| Compound | Space group | Case | Theory | Remark | Result |
|---|---|---|---|---|---|
| A-lanthanum sesquioxide | - | Zr-for-La substitution (Zr_La), charge 0, spin 1/2, about Cs symmetry, nucleus: La with 7 O at 2.32 to 2.79 Å, 3.72 Å from the atom with the most spin | HSE06 | hardly checked against measurements for such a metal; this charge is never the stable one; the isotropic part lacks core polarization | eigenvalue of the ¹³⁹La hyperfine interaction tensor with the smallest absolute value 46.1 MHz; intermediate-magnitude principal value of the HFC tensor A(¹³⁹La) 48.4 MHz; principal ¹³⁹La hyperfine coupling of largest magnitude 49.3 MHz |
| the gas-phase ion-pair formation e⁻ + YCl3(PMe3) → YCl2(PMe3)⁺ + Cl⁻ + e⁻ | - | - | ωB97M-V//ωB97X-D3(BJ) | not checked against measurements | thermochemical reaction threshold ΔE(0 K) 7.41 eV |
| ZrC (zirconium(IV) carbide) | Fm-3m, #225 | vacancy-mediated migration of Rh, on the Zr sublattice, in a pair with one Zr vacancy | RPBE on r²SCAN geometries | not checked against measurements | E_b(solute–vacancy), with E_b > 0 for attraction 2.26 eV |
| Nb bulk diffusion in Mo (bcc) | - | - | PBEsol | the same calculation in r2SCAN missed its lab check | Q (formation + migration) 4.26 eV |
| interstitial O in a-InGaZnO4 at a reduced density of 5.53 g/cm³ | - | where, in charge state 0, a peroxide bond joins an O lying 1.96 Å from Zn and 2.13 Å from In to an O lying 2.18, 2.24 and 2.33 Å from three In atoms | HSE06 (relaxed in HSE06) | a learned potential made the glass; not checked against measurements, and a related check on crystals missed; one site in one model; includes a lasting rearrangement of the glass | effective U parameter (correlation energy) -0.88 eV |
| low quartz (silicon(IV) oxide) | - | C-K pair (C_O–K_i), total magnetic moment 1 μB for q = 0 and 0 μB for q = -1 | r²SCAN + one-dimensional multiphonon theory with HSE06 coupling | other routes probably dominate; such values missed their lab check badly, and real capture can be far faster | σ_n(T = 300 K) for direct multiphonon capture of an electron at a defect of charge 0 1.2e-22 cm² |
| COOH/Ir(211) precovered with hfac at a density of 1.6 nm⁻² | - | 1.82 nm² cell, hfac: hexafluoroacetylacetonate | rev-vdW-DF2 | this method missed its lab check on clean surfaces; the clean surface's cell may differ in width | adsorption energy relative to that on the clean surface (positive = destabilized) -0.15 eV |
| gaseous Sr(OH)2 | - | name: dihydroxostrontium | G0W0@ωB97X-D3(BJ)//ωB97X-D3(BJ) | not checked against measurements | IE of occupied level 2, numbered from the top with degenerate levels merged 9.7 eV; IE of occupied level 3, numbered from the top with degenerate levels merged 13.7 eV; IE of occupied level 4, numbered from the top with degenerate levels merged 14.6 eV; IE of occupied level 5, numbered from the top with degenerate levels merged 27.7 eV |
| ordered Hf0.5Zr0.5O2 | P21, #4 | Ag-for-Zr substitution (Ag_Zr), alloy with an ordered atomic arrangement | G0W0 from r²SCAN + r²SCAN relaxation energies | less sure for a partly filled d or f shell; the host's gap may be too narrow; not converged with the cell's size; not checked against measurements | trap level E_t − E_v (+/0) 0.81 eV; trap level E_t − E_v (0/−) 1.11 eV; trap level E_t − E_v (−/2−) 1.83 eV; trap level E_t − E_v (2−/3−) 2.88 eV |
| hydroxylated wurtzite ZnO(0001), with 5.6 bridging OH per nm² | - | surface Zn atom (bonded to 3 O, and to Cl of the adsorbate; 1.3 Å below the adsorbate-free surface's top heavy atom) beside reacted Si2Cl6 (split into Cl5Si2 (on O) and Cl (on Zn)), coverage 0.92 per nm² | r²SCAN on r²SCAN+rVV10 geometries | the slab has an unscreened polarization field; other products may be lower | ground-state Bader charge of Zn 1.25 e; net Bader charge of the core-ionized zinc atom, core-hole charge included 1.83 e |
| intermediate in the aqueous cleavage of the Si-Br bond of Si(SiH3)3-Br (a cluster model of silicon after a halogen's etch) by HO2⁻ (keeping its O-O bond) | - | 3 further explicit waters, etchant at 1 mol/L, associative path; at this point: adduct | ωB97M-V/SMD//B3LYP-D4 | - | Wiberg bond index of the Si–Br bond to the leaving group 0.22; IAO charge on the central Si atom 0.38 e; Wiberg bond index (WBI) for the new Si-O bond 0.54 |
| Ge(100)-(2×1), with one F on each dimer atom | - | etch step (*Ge)GeF3 + HCl(g) → *GeH + GeClF3(g) (HCl breaking the last Ge-Ge back bond; once the site has reacted with 2 F2), 1.28 nm² cell | HSE06-D3(BJ)//r²SCAN+rVV10 | not checked against measurements; a better way to the gas may need less; may include the relief of strain in an etched pit; other bonds change too | E_des of the gaseous product 0.56 eV |